subsurface interstitial F under the stepped Mo(321) surface, 1.8 F atoms/nm², most stable site 2.15 to 4.3 Å deep | rev-vdW-DF2 | largest atomic displacement in the host lattice 0.46 Å | energy cost of distorting the host lattice 2.08 eV
diamond cubic Si in Fd-3m, Au on Si's site next to B on Si's site, charge 0, spin 1, about C1 symmetry, nucleus: B with 3 Si at 2.05 to 2.06 Å and 1 Au at 2.27 Å, part of the defect and with the most spin | DD-PBE0 on HSE06 geometries (remark: the ground state is unsure) | isotropic component of the boron-11 hyperfine interaction 9.15 MHz | axial part b of the boron-11 hyperfine tensor (where A∥ = a + 2b) 7.94 MHz | ¹¹B nuclear quadrupole coupling eQV_zz/h 0.89 MHz | integrated spin magnetization in the atom's Voronoi volume 0.294 electrons
zinc indium gallium oxide (ZnInGaO4) in R3m, Ti incorporated on the Ga sublattice (TiGa), each chemical potential set to the energy per atom of the pure element | r²SCAN with HSE06 band edges (remark: not checked against measurements) | formation energy with the Fermi level at midgap -4.28 eV | equilibrium charge state for a mid-gap Fermi level 1 e
gas-phase dissociative attachment (e + PtCl2(CO) → CO + PtCl2⁻) | ωB97M-V//ωB97X-D3(BJ) (remark: not checked against measurements) | thermodynamic energy threshold E_thr at 0 K -2.13 eV
α-cristobalite SiO2(101) with 4.9 single silanols per nm², reaction O-H* + O-BCl2* → (O)2BCl* + HCl (later ligand exchange; following O-H* + BCl3 → O-BCl2* + HCl; the grafted B is bonded to one O of the surface), 1.63 nm² cell | RPBE//r²SCAN+rVV10 (remark: not checked against measurements) | ΔE to the non-interacting products (reaction energy) 0.19 eV | energy of reaction to the adsorbed products (desorption not included) 0.20 eV | E_des of the gaseous product -0.01 eV
model 2 of the SiO2/Si(001) interface, Si dangling bond (backed by three Si, a centre of the Pb family) near the interface, 1.2 Å into the Si from interface 2, total charge 0, reaction: Si• + H2 → Si-H + H | HSE06 (remark: one path at one site in one model; the released atom ends up bonded, not free; this method missed its lab check) | forward reaction barrier 0.47 eV | reverse energy barrier 0.60 eV | energy of reaction (final minus initial state) -0.13 eV
reaction Ir(MeCp)(chd)* → Ir(cyclo[CH2CHCHCHCHCH])(MeCp)* + H* on Ir(211), chd: 1,3-cyclohexadiene | harmonic transition-state theory on rev-vdW-DF2 (remark: this method missed its lab check on barriers; DFT didn't follow the whole path) | log10(k1/s⁻¹), forward step, T = 200 °C 2.5 | log10(k1/s⁻¹), forward step, T = 300 °C 4.3 | log10(k1/s⁻¹), forward step, T = 400 °C 5.5 | log₁₀ of the surface reaction probability per collision from the gas phase at 300 °C 0.0
otherwise clean GaAs(001)-β2(2×4), reaction AsH2* + H* → AsH* + H2(g) (elimination from an adsorbed fragment; the group's H leaves with the other site's H) at a threefold atom at the trench's edge and the dimer atom that it bears (Ga-AsH2 and As-H), 2.55 nm² cell | RPBE//r²SCAN+rVV10 (remark: not checked against measurements) | energy of reaction to the separated products, best of the sites examined 0.29 eV
amorphous In-Ga oxide (In:Ga = 1:2), O atom (bonded to 4 Ga; 3.10 Å from the defect) at interstitial H (charge +1; as a hydroxyl; nearest metals Ga at 2.5 Å, Ga at 2.5 Å, Ga at 2.7 Å, Ga at 3.3 Å and Ga at 3.5 Å) | r²SCAN (remark: not checked against measurements; a learned potential made the glass; without the cell's charged background, about 0.2 eV higher per unit of positive charge; with the core hole its sign may differ) | initial-state O 1s core-level shift (CLS) from the mean O binding energy in the defect-free film 0.12 eV | initial-state oxygen 1s core-electron binding energy minus that of the same atom without the defect 0.17 eV
gaseous NiBr(NH2), name: amidobromonickel | ωB97X-D3(BJ) | Ni–Br distance 2.250 Å | Ni–N distance 1.775 Å | Br–Ni–N angle 180 deg
a 2-atom Ni cluster on monolayer MoSe2, lowest heaped or upright form | r²SCAN+rVV10 | closest Ni···Ni contact within the cluster 2.17 Å | closest contact with a surface Se atom 2.27 Å | Q_Bader of the cluster 0.17 e | net spin magnetisation of the cluster by Hirshfeld partitioning 2.0 Bohr magnetons | adhesion energy relative to the free cluster frozen in its supported geometry (positive = bound) 2.56 eV
zincblende GaN with 18.8% Zr and 6.25% charge-compensating vacancies on the cation sublattice, fully relaxed, single Ga36Zr9N48 SQS | HSE06 on r²SCAN+rVV10 geometries (remark: not checked against measurements) | E − Ewz 57.1 meV per formula unit
LaNi2Si2 in I4/mmm, r2SCAN structure | HSE06 + Boltzmann transport with a constant mean free path (remark: not checked against measurements) | orbital MR (B ⊥ I, Bλ = 100 T nm, three-axis average) 0.95 % | orbital MR (B ⊥ I, Bλ = 1000 T nm, three-axis average) 18 % | three-axis-averaged longitudinal orbital magnetoresistance at Bλ = 100 T·nm 0.37 % | three-axis-averaged longitudinal orbital magnetoresistance at Bλ = 1000 T·nm 7.0 %
In-Ga-Zn oxide (amorphous, 5:1:6 metal atomic ratio), O atom (bonded to 2 In and 2 Zn; 2.82 Å from the defect) at interstitial H (charge -1; as H on metal; nearest metals Zn at 1.7 Å, Zn at 1.7 Å, Zn at 1.8 Å, In at 2.9 Å and Zn at 3.3 Å) | HSE06 on r²SCAN geometries (remark: such values missed their lab check; a learned potential made the glass; usually not the lowest form at this charge; includes a lasting rearrangement of the glass) | electric quadrupole coupling constant C_Q of the O-17 nucleus -0.87 MHz
H-terminated Ge(100)-(2×1) (one H per dimer atom), etch step (*Ge)2(*GeH)GeF + HF(g) + NH3(g) → (*Ge)(*GeH)GeF2 + *GeH + NH3(g) (HF breaking the Ge-Ge back bond, with NH3 as the proton's relay), 1.28 nm² slab model | HSE06-D3(BJ)//r²SCAN+rVV10 (remark: not checked against measurements) | pre-reaction coadsorption energy of the two molecules (negative values indicate binding) -1.12 eV | relative energy of the separated products (separated reactants = 0) 0.21 eV | reaction energy from separated reactants to adsorbed products -0.12 eV | desorption energy of the gas-phase product 0.33 eV
gaseous VI3, name: vanadium triiodide | ωB97M-V//ωB97X-D3(BJ) | weight of V-centered 3d orbitals in the relaxed anion's excess-electron orbital 90 % | weight of V-centered 4s orbitals in the relaxed anion's excess-electron orbital 7 % | rms radius of the added electron's orbital at the anion equilibrium geometry 1.1 Å
Cu in Fm-3m, isolated 0.25 nm thick (110) slab, 2 monolayers | RPBE on rescaled r²SCAN geometries (remark: this method missed its lab check on elements' work functions) | WF 4.09 eV
zirconium vanadium phosphide (ZrVP) in Pnma, structure optimized with r2SCAN, axes chosen so that c > a > b | PBEsol + Boltzmann transport with a constant mean free path (remark: not checked against measurements) | orbital MR (B ⊥ I, Bλ = 100 T nm, three-axis average) 3.2 % | orbital MR (B ⊥ I, Bλ = 1000 T nm, three-axis average) 86 % | three-axis-averaged longitudinal orbital magnetoresistance at Bλ = 100 T·nm 1.4 % | three-axis-averaged longitudinal orbital magnetoresistance at Bλ = 1000 T·nm 27 %
cyclo[CH2CH2CH2CHCHCH] adsorbed on Mo/Si-terminated tetragonal MoSi2(110) | rev-vdW-DF2 (remark: this method missed its lab check) | energy of formation from CH4(g) and H2(g) 4.44 eV
Ge (Fd-3m) with Tl on 0.781% of the Ge sites (3.4×10²⁰ cm⁻³), periodic array of neutral dopants, at the undoped r2SCAN lattice, no spin-orbit coupling, conduction band edge taken at L | TASK on r²SCAN geometries (remark: not checked against measurements) | energy of the VBM above the Fermi level for the undoped host at the same hole concentration, assuming rigid bands 0.235 eV | density of states at EF with the host bands unperturbed and EF shifted to give the same hole concentration 2.3e+21 per eV per cm³
one N atom replacing one O atom in amorphous In-Zn oxide (In:Zn atomic ratio 1:2), site: O, original bond lengths: O–Zn 1.96 and 2.03 Å, O–In 2.06 and 2.46 Å | DD-PBE0 (remark: a learned potential made the glass; not checked against measurements, and a related check on crystals missed; one site in one model) | O-vacancy filling reaction energy vs. ½N2 (q_empty = 0, q_filled = -1, EF at CBM, favorable below zero) 1.22 eV | O-vacancy filling reaction energy vs. ½N2 (q_empty = +2, q_filled = -1, EF at CBM, favorable below zero) -1.31 eV
F-43m 3C-SiC with Al impurities filling 3.7% of the Si sites (N_Al = 1.8×10²¹ cm⁻³), periodically doped with neutral impurities, r2SCAN cell parameters from before doping, excluding SOC | HSE06 on r²SCAN geometries (remark: not checked against measurements) | Ω_cell × rms hole–dopant matrix element Mkk′ for k and k′ 0.83 Å⁻¹ apart at 0.26 eV from the band edge 18 eV Å³
gaseous Ba(OH)2⁻, doublet, anion of: dihydroxobarium | ωB97X-D3(BJ) | Ba Hirshfeld charge 0.01 e | Hirshfeld q(OH) per ligand -0.50 e | net Hirshfeld spin population at the Ba site 0.98 | sum of the O and H Hirshfeld spin populations in each hydroxo ligand 0.01
diamond (C), interstitial B atom (B_i), global-minimum configuration found for each charge state | HSE06 (remark: a doubtful state) | (+1/0) CTL above the VBM 1.22 eV | linear pressure coefficient of ε(+1/0) − E_VBM 3 meV/GPa | d[EC − ε(+1/0)]/dP 3 meV/GPa
CH3CHC(ads) → CH2CHC(ads) + H(ads) on the Ru(10-15) surface | harmonic transition-state theory on RPBE//rev-vdW-DF2 | log10(k1/s⁻¹), forward step, T = 200 °C 12.3 | log10(k1/s⁻¹), forward step, T = 300 °C 12.4 | log10(k1/s⁻¹), forward step, T = 400 °C 12.5 | log₁₀(k_−1/s⁻¹), reverse step, per site with θ = 1 for each reacting adsorbate, T = 300 °C 7.7
distorted, bare (100) slab of cubic TaN, C atom (in C5H7O; bonded to 2 C, and to Ta of the surface) of reacted acetylacetone (enol) (split into C5H7O (on Ta) and OH (on Ta)), at a coverage of 0.65/nm² | PBEsol ΔSCF on r²SCAN+rVV10 geometries (remark: its lab check passed, but had no case like this; the thin slab distorts; the surface is metastable, as it has a lower form; the slab is probably too thin, so it may be 0.4 eV off; other products may be lower) | BE(C 1s) relative to the Fermi edge with single-line experimental calibration 282.98 eV
titanium-doped tetragonal-phase ZrO2 (P42/nmc), doping level 6.25% of cation sites, coherent with the (111) plane of the polar phase at +1% biaxial strain, in its own most stable orientation, one SQS supercell (Zr30Ti2O64) | r²SCAN+rVV10 (remark: this method missed its lab check) | one third of the trace of the static dielectric tensor at fixed strain 48.3 | static permittivity normal to the film at fixed strain, with its fourfold axis at about 55° to the film's normal 38.9 | smallest principal static relative permittivity, strain-clamped 18.6 | middle principal static relative permittivity at fixed strain 49.5 | highest principal static k value at fixed strain 76.9
Dy-doped tetragonal (P42/nmc) Hf0.5Zr0.5O2 with Dy on 12.5% of cation sites and compensating vacancies on 3.12% of O sites, fully relaxed, single Hf14Zr14Dy4O62 SQS | PBEsol (remark: not checked against measurements; the tetragonal cell is distorted, and is tetragonal only on average; nearer to cubic than to tetragonal) | mean optical dielectric constant 5.24
gaseous Nb(NtBu)Br2, name: dibromo(tert-butylimido)niobium | ωB97X-D3(BJ) | zero-point vibrational energy (ZPVE) 3.507 eV
gas-phase protolysis Ru(EtCp)2 + HCl → Ru(EtCp)Cl + EtCpH, EtCpH: 1-ethylcyclopentadiene | ωB97M-V//ωB97X-D3(BJ) | Eckart tunneling coefficient of the highest-lying transition state at 100 °C 1 | Eckart tunneling coefficient of the highest-lying transition state at 200 °C 1 | Eckart tunneling coefficient of the highest-lying transition state at 300 °C 1 | Eckart tunneling coefficient of the highest-lying transition state at 400 °C 1
the second transition state in the aqueous cleavage of the Si-O bond of Si(OH)2F-OSi(OH)3 (a cluster model of SiO2) by water (helped by HF), 3 further explicit waters, etchant at 1 mol/L, associative path; at this point: Si-O breaks and 3 H transfers | B3LYP-D4/C-PCM | r(Si–O_leaving) 1.903 Å | imag. freq. (abs. value) 297 1/cm
bare (100) face of TiN, reaction MoO2Br2 → MoO2Br* + Br* at a full inhibitor layer of acetylacetone (enol) (bound by Hacac → C5H7O2* + ½ H2; 3.4 per nm²), 10 Pa gas pressure, 1.78 nm² cell | transition-state theory on rev-vdW-DF2//r²SCAN+rVV10 (remark: not checked against measurements; from a constrained structure, not a true saddle; its electronic state is in doubt; the adsorbed precursor is ionized, so this holds only at about one per cell; the product can fall back, so it assumes a further step that takes 1 s; with estimated vibrations) | base-10 logarithm of the per-site net rate in s⁻¹ at 250 °C, assuming no competing reactions -11.7 | base-10 logarithm of the per-site net rate in s⁻¹ at 400 °C, assuming no competing reactions -12.2 | base-10 logarithm of the per-site net rate in s⁻¹ at 550 °C, assuming no competing reactions -12.6